Computed values

Calculations on a neutral Ga vacancy in In3GaSe4 in P3m1 (32-atom cell, from the pure elements) with r2SCAN+rVV10 yield a formation energy E_f of 2.4 eV.
Calculations on the neutral silicon vacancy (VSi) in O4SiSn in #113 (24 atoms per supercell, pure elements as reference) with PET-OMat-S (machine-learned potential) yield a formation energy E_f of 12.9 eV.
With PET-OMat-S (machine-learned potential), we obtain for a neutral H interstitial in In3GaAl2N6 in P3m1 (36-atom cell, from the pure elements) a formation energy E_f of 1.1 eV.
With r²SCAN, we obtain for the neutral tellurium vacancy (VTe) in Cu2Li2SeTe in #99 (24 atoms per supercell, pure elements as reference) a formation energy E_f of 2.3 eV.
With PBE+D3(BJ), we obtain for the neutral silicon vacancy (VSi) (site 2 of 2) in GeO8Si3 in #5 (24 atoms per supercell, pure elements as reference) a formation energy E_f of 14.7 eV.
With PBE, we obtain for the neutral indium vacancy (VIn) in AlInN4Sc2 in #47 (32 atoms per supercell, pure elements as reference) a formation energy E_f of 3.1 eV.
Calculations on the neutral oxygen vacancy (VO) (site 1 of 4) in O7ScSi2Y in #5 (33 atoms per supercell, pure elements as reference) with MACE-MPA-0+D3(BJ) (machine-learned potential) yield a formation energy E_f of 6.5 eV.
With PBE, we obtain for a neutral Ge interstitial in GeC in P-6m2 (36-atom cell, Ge-rich) (remark: doubtful: it includes the strain energy of another functional's geometry) a formation energy E_f of 7.8 eV.
With MACE-MPA-0 (machine-learned potential), we obtain for a neutral Cu vacancy (site 1 of 2) in famatinite Cu3SbS4 in I-42m (32-atom cell, from the pure elements) a formation energy E_f of 0.7 eV.
With PBEsol, we obtain for a neutral Ge vacancy (site 4 of 5) in SnSi4Ge5 in Cm (30-atom cell, from the pure elements) a formation energy E_f of 2.7 eV.
With MACE-MPA-0+D3(BJ) (machine-learned potential), we obtain for a neutral S-on-Se antisite in Mo2S3Se in P-3m1 (36-atom cell, from the pure elements) a formation energy E_f of -0.6 eV.
With PBEsol, we obtain for neutral antisite arsenic on the tin sublattice (AsSn) in NaCl-type AsSn (As-rich case, periodic cell with 32 atoms) a formation energy E_f of 0.3 eV.
Calculations on the neutral magnesium vacancy (VMg) (4-fold site) in Mg2O8Ti3 in #186 (26 atoms per supercell, pure elements as reference) with PBE (remark: doubtful: it includes the strain energy of another functional's geometry) yield a formation energy E_f of 8.1 eV.
With PBE, we obtain for the neutral bismuth vacancy (VBi) in Bi2Mg2Yb in #164 (biaxially strained by -1.2% in the (0001) plane, supercell of 30 atoms, pure-element chemical potentials) (remark: doubtful) a formation energy E_f of 2.6 eV.
Calculations on the neutral copper interstitial (Cu_i) in LuNiP in #216 (24 atoms per supercell, pure elements as reference) with AM05 (remark: doubtful: it includes the strain energy of another functional's geometry) yield a formation energy E_f of 1.6 eV.
Calculations on the neutral sulfur vacancy (VS) (site 5 of 6) in a sheet of NbPdS6Ta (27 atoms per supercell, pure elements as reference) with PBE yield a formation energy E_f of 1.4 eV.
Calculations on a neutral Nb-on-Ta antisite in TaNbAl6 in Cmmm (under -0.75% of biaxial strain in the (010) plane ({001} on the underlying tetragonal axes), 32-atom cell, from the pure elements) with r2SCAN+SOC (remark: doubtful: it includes the strain energy of another functional's geometry) yield a formation energy E_f of -0.5 eV.
With PBEsol, we obtain for a neutral Cl vacancy (site 3 of 3) in KNa4Cl5 in Immm (30-atom cell, from the pure elements) a formation energy E_f of 4.3 eV.
With SevenNet-l3i5 (machine-learned potential), we obtain for the neutral selenium vacancy (VSe) (site 2 of 3) in Hf2Se3Te in #156 (24 atoms per supercell, pure elements as reference) (remark: doubtful: it includes the strain energy of another functional's geometry) a formation energy E_f of 3.3 eV.
Calculations on neutral antisite tantalum on the hafnium sublattice (TaHf) in C2HfTa in #166 (32 atoms per supercell, pure elements as reference) with PBE yield a formation energy E_f of 0.6 eV.
Calculations on the neutral aluminum vacancy (VAl) (site 2 of 2) in Al2As3Ga in #156 (24 atoms per supercell, pure elements as reference) with rSCAN (remark: doubtful: it includes the strain energy of another functional's geometry) yield a formation energy E_f of 4.2 eV.
With MACE-MPA-0 (machine-learned potential), we obtain for the neutral oxygen self-interstitial (O_i) in Al4O7Sr in #15 (24 atoms per supercell, pure elements as reference) a formation energy E_f of 0.9 eV.
With optB88-vdW, we obtain for a neutral S vacancy in RbYS2 in R-3m (28-atom cell, from the pure elements) (remark: doubtful: it includes the strain energy of another functional's geometry) a formation energy E_f of 5.6 eV.
With MS2, we obtain for the neutral nitrogen interstitial (N_i) in antifluorite BBe2 (Be-rich case, periodic cell with 48 atoms) (remark: doubtful: it includes the strain energy of another functional's geometry) a formation energy E_f of -2.3 eV.
With LDA, we obtain for the neutral arsenic vacancy (VAs) (next to 1 Al and 3 Ga) in AlAs3Ga2 in #8 (30 atoms per supercell, pure elements as reference) (remark: doubtful: it includes the strain energy of another functional's geometry) a formation energy E_f of 3.6 eV.
Calculations on the neutral nitrogen vacancy (VN) (site 3 of 4) in MoN2Ta in #156 (32 atoms per supercell, pure elements as reference) with MACE-MPA-0 (machine-learned potential) yield a formation energy E_f of 1.5 eV.
Calculations on the neutral chlorine vacancy (VCl) (2-fold site) in Cl4Zr in #13 (Zr-rich case, periodic cell with 30 atoms) with SCAN (remark: doubtful: it includes the strain energy of another functional's geometry) yield a formation energy E_f of 1.4 eV.
Calculations on the neutral oxygen vacancy (VO) (site 2 of 2) in Al3GaO6 in #146 (40 atoms per supercell, pure elements as reference) with PBE (remark: doubtful: it includes the strain energy of another functional's geometry) yield a formation energy E_f of 6.4 eV.
With PET-OMAD-S (machine-learned potential), we obtain for a neutral Pt-on-Hf antisite in HfPtS2Se2 in Pm (24-atom cell, from the pure elements) (remark: doubtful: it includes the strain energy of another functional's geometry) a formation energy E_f of 3.0 eV.
With PBE, we obtain for the neutral zinc vacancy (VZn) in Cu2S4SnZn in #82 (32 atoms per supercell, pure elements as reference) a formation energy E_f of 2.1 eV.
With SevenNet-l3i5 (machine-learned potential), we obtain for the neutral boron vacancy (VB) in BNi2 in #140 (B-rich case, periodic cell with 24 atoms) a formation energy E_f of 1.1 eV.
Calculations on a neutral C vacancy (site 1 of 2) in TaC in P63mc (32-atom cell, Ta-rich) with PBE yield a formation energy E_f of 1.2 eV.